Compound  Case  Method  Remark  Result
SiMe3(NHSiMe3) adsorbed on Si(100)-(2×1), with one H on each dimer atom  coverage 0.85 per nm², intact  ωB97M-V//r2SCAN+rVV10  not checked against measurements  adsorption energy E_ads (negative = exothermic) -0.60 eV
hydrogenated amorphous carbon (a-C:H, 36 at.% H, C₉₆H₅₄ cell)  one HF molecule, at one cell's bottleneck, in a ring of 24 C atoms, centred 1.69 Å from the nearest atom of the undisturbed glass, closest contact H to C 1.76 Å  PBE0-D3(BJ) on r2SCAN+rVV10 geometries  not checked against measurements; the glass is a bond-switching model  activation energy of permeability (peak of the lowest-barrier path across the glass, gas-phase reference) 0.22 eV; migration energy Em (deepest site to the peak of the lowest-barrier path across the glass) 0.72 eV
free-standing (100) slab of tetragonal (P42/nmc) HfO₂ with 8 cation layers  indexed on a 3.6 × 3.6 × 5.2 Å cell, with 2 H2O taken up on each face per 37 Å² cell  r2SCAN+rVV10  not checked against measurements; sensitive to the arrangement of H; the k-mesh can miss a band edge  electron affinity E_vac − EC (bulk EC, avg. of both faces) 0.30 eV
amorphous oxide with a metal composition of In:Ga:Zn = 1:1:4  In atom (neighbours O at 2.07, 2.10, 2.12, 2.21, 2.30 and 2.33 Å; nearest metal Zn at 2.97 Å), defect-free, quenched sample 4  HSE06 ΔSCF on r2SCAN geometries  not checked against measurements; a learned potential made the glass  In 3d BE shift vs. mean In BE of the defect-free film -0.05 eV